DFT results

Task: estimate the optB88-vdW//rev-vdW-DF2 result for the elementary step CHCCH* + * → CHC* + CH* on Ir(111) (remark: not checked against measurements).
Answer: surface reaction energy ΔE, each adsorbate in its own cell -0.06 eV

Task: estimate the ωB97M-V//r2SCAN+rVV10 result for the reaction O-H* + Mo(NtBu)2(NMe2)2 → O-Mo(NtBu)(NHtBu)(NMe2)2* (Mo(NtBu)2(NMe2)2 = bis(tert-butylimido)bis(dimethylamido)molybdenum) on hydroxylated monoclinic ZrO2(-111), with 4.5 bridging OH per nm² (1.33 nm² cell) (remark: not checked against measurements; the product is barely a minimum).
Answer: ΔE_rxn (separated reactants → adsorbed products) -2.02 eV

Task: estimate the RPBE//rev-vdW-DF2 result for the reaction CHCCCHCC* → CCCHCC* + CH* on Ru(10-11) (remark: not checked against measurements).
Answer: surface reaction energy ΔE, each adsorbate in its own cell -0.49 eV

Task: estimate the optB88-vdW//rev-vdW-DF2 result for SiBrCl₂(ads) → SiCl₂(ads) + Br(ads) on Si-terminated Mo₅Si₃(110) (remark: not checked against measurements).
Answer: surface reaction energy ΔE, each adsorbate in its own cell -0.98 eV

Task: estimate the rev-vdW-DF2 result for HCOOH* → HCOO* + H* on Mo(110) (remark: not checked against measurements).
Answer: surface reaction energy ΔE, each adsorbate in its own cell -1.14 eV

Task: estimate the optB88-vdW//rev-vdW-DF2 result for cleavage of SiCl₃CH₃* into CH₃* and SiCl₃* on PtSi(011) terminated by Si (axis convention b < a < c) (remark: not checked against measurements).
Answer: surface reaction energy ΔE, each adsorbate in its own cell -1.22 eV

Q: What does r2SCAN+rVV10//rev-vdW-DF2 give for CH₄* → CH₃* + H* on Rh(111) (remark: not checked against measurements; the slab's lower magnetic state isn't used)?
A: The surface reaction energy ΔE, each adsorbate in its own cell is -0.22 eV.

Q: What does RPBE//r2SCAN+rVV10 give for the reaction Ru(chd)(CO)3 → C9H7O3Ru* + H* (by C-H scission; Ru(chd)(CO)3 = tricarbonyl(1,3-cyclohexadiene)ruthenium) on clean tungsten (110) surface (1.13 nm² of surface per supercell) (remark: not checked against measurements)?
A: The ΔE_rxn (separated reactants → adsorbed products) is -2.13 eV.